AlFe5Mo2O12 (R3, no. 146) by r2SCAN+U => density ρ 5.49 g/cm^3, energy relative to the most stable decomposition products 69 meV atom⁻¹
C2Fe2Ge2HoMn2Sm (Cm, no. 8) by r2SCAN (remark: 4f moments left out) => largest atomic magnetic moment 2.52 Bohr magnetons, spontaneous magnetization 0.00 T, spin polarization ratio at the Fermi energy (absolute value) 0.00 %
Cu3O12Si4Zn (Pmn2_1, no. 31) by r2SCAN+U => shear modulus G 32 GPa, tensile modulus 76 GPa
AlSiP (P3m1) by HSE06 => computed E_g (direct) 2.65 eV